AuTh₄Se₃ [No. 139]
functional: r2SCAN+rVV10
remark: another defect is cheaper
minimum anti-site pair energy: 6.80 eV

RaAg [No. 194]
functional: r2SCAN+rVV10
remark: another defect is cheaper
minimum anti-site pair energy: 2.88 eV

Ga2Te5 [I4/m]
functional: r²SCAN
minimum anti-site pair energy: 2.53 eV

Er2Au [Pnma]
functional: r²SCAN
minimum anti-site pair energy: 2.66 eV

Fe₂Ir [No. 139], elements: metals
functional: r²SCAN
minimum anti-site pair energy: 0.69 eV

rock salt tin arsenide [No. 225]
functional: r²SCAN
minimum anti-site pair energy: 1.09 eV

full-Heusler Fe₂VGa, elements: metals
functional: LDA
minimum anti-site pair energy: 0.85 eV

SnSb₂Te₃ [No. 156], elements: metals
functional: r²SCAN
minimum anti-site pair energy: 0.11 eV

Pr2Co15Al2 [R-3m]
functional: r²SCAN
minimum anti-site pair energy: -0.21 eV

Ta2Fe7 [Fmmm]
functional: r²SCAN
minimum anti-site pair energy: 1.60 eV

AgCuHgSiSe4 [I-4]
functional: r2SCAN+rVV10
minimum anti-site pair energy: 0.08 eV

Fe14InSn [P4/mmm]
functional: r²SCAN
minimum anti-site pair energy: -0.45 eV

PbHgS [No. 11]
functional: r2SCAN+rVV10
minimum anti-site pair energy: 0.53 eV

ZrFe5Si3 [P63/m], elements: metals
functional: r²SCAN
minimum anti-site pair energy: 0.59 eV

FeCo₃Al₂ [No. 123]
functional: r²SCAN
minimum anti-site pair energy: 0.32 eV

Ag₂BeSiS₄ [No. 7], elements: metals
functional: r²SCAN
minimum anti-site pair energy: 1.28 eV

FeZn₇ [No. 225], elements: metals
functional: r²SCAN
minimum anti-site pair energy: 0.31 eV

FeGaAl [No. 107], elements: metals
functional: r²SCAN
minimum anti-site pair energy: 0.15 eV

Ge2TeSe [Pm]
functional: r2SCAN+rVV10
minimum anti-site pair energy: 0.94 eV

La₂ZnBi₄ [No. 115], elements: metals
functional: r²SCAN
remark: another defect is cheaper
minimum anti-site pair energy: 2.24 eV

SrPd₂Al [No. 59]
functional: r²SCAN
minimum anti-site pair energy: 1.45 eV

Mn₂Ge [No. 194]
functional: r²SCAN
minimum anti-site pair energy: 1.60 eV

antiperovskite Fe₃RhN
functional: r²SCAN
minimum anti-site pair energy: 0.99 eV

Ti₃CuS [No. 63], elements: metals
functional: r²SCAN
minimum anti-site pair energy: 1.19 eV

La2MnSb4 [P-4m2]
functional: r2SCAN+rVV10
remark: another defect is cheaper
minimum anti-site pair energy: 2.52 eV

ZrTi₂Te [No. 63]
functional: r²SCAN
minimum anti-site pair energy: 0.75 eV

ScCoGe₂ [No. 55]
functional: r²SCAN
minimum anti-site pair energy: 1.86 eV

Tm₂InTe [No. 63]
functional: r2SCAN+rVV10
minimum anti-site pair energy: 1.07 eV

Ca3Pd4Si4N3 [I4/mmm]
functional: r²SCAN
minimum anti-site pair energy: 3.12 eV

ZnBe₂Te₃ [No. 9]
functional: r²SCAN
minimum anti-site pair energy: 0.05 eV

Er₂InTe [No. 63]
functional: r²SCAN
minimum anti-site pair energy: 1.02 eV

BeCdSn₂As₄ [No. 82], elements: metals
functional: r2SCAN+rVV10
minimum anti-site pair energy: 0.13 eV